Calculated properties

Within rVV10, Ge4H11NO2Te (Pmn2_1, No. 31) is found to have a volume of 15 Å³/atom.